non-crystalline Ti–Hf–Nb–Al (51 at.% Ti, 26 at.% Hf, 18 at.% Nb and 5 at.% Al) by r²SCAN (remark: a learned potential made the glass; some cells are partly ordered) → Kubo-Greenwood resistivity at 300 K 174 μΩ cm
non-crystalline W–Cu (57 at.% W and 43 at.% Cu) by r²SCAN (remark: a learned potential made the glass; the alloy has partly unmixed; some cells are partly ordered) → Kubo-Greenwood resistivity at 300 K 151 μΩ cm
non-crystalline Zr–Ni (66 at.% Zr and 34 at.% Ni) by r²SCAN (remark: a learned potential made the glass) → Kubo-Greenwood resistivity at 300 K 161 μΩ cm
amorphous Zr54Ni21Cu17Si8 by r²SCAN (remark: a learned potential made the glass) → Kubo-Greenwood resistivity at 300 K 185 μΩ cm
Ni–Zr–W–N glass (55 at.% Ni, 26 at.% Zr, 9 at.% W and 10 at.% N) by r²SCAN (remark: a learned potential made the glass) → Kubo-Greenwood resistivity at 300 K 200 μΩ cm
non-crystalline NiPd (atomic ratio Ni:Pd = 70:30) by r²SCAN (remark: a learned potential made the glass; some cells are partly ordered) → Kubo-Greenwood resistivity at 300 K 59.7 μΩ cm
non-crystalline Zr–Ti (62 at.% Zr and 38 at.% Ti) by r²SCAN (remark: a learned potential made the glass; some cells are partly ordered) → Kubo-Greenwood resistivity at 300 K 161 μΩ cm
non-crystalline Ni–Pt–B–P (44 at.% Ni, 31 at.% Pt, 18 at.% B and 7 at.% P) by r²SCAN (remark: a learned potential made the glass) → Kubo-Greenwood resistivity at 300 K 120 μΩ cm
non-crystalline Ni–Zn (57 at.% Ni and 43 at.% Zn) by r²SCAN (remark: a learned potential made the glass; some cells are partly ordered) → Kubo-Greenwood resistivity at 300 K 76.0 μΩ cm
non-crystalline Zr–Ni (65 at.% Zr and 35 at.% Ni) by r²SCAN (remark: a learned potential made the glass) → Kubo-Greenwood resistivity at 300 K 164 μΩ cm
amorphous Ni51Ta49 by r²SCAN (remark: a learned potential made the glass) → Kubo-Greenwood resistivity at 300 K 159 μΩ cm
non-crystalline W–Zr–B (77 at.% W, 13 at.% Zr and 10 at.% B) by r²SCAN (remark: a learned potential made the glass) → Kubo-Greenwood resistivity at 300 K 156 μΩ cm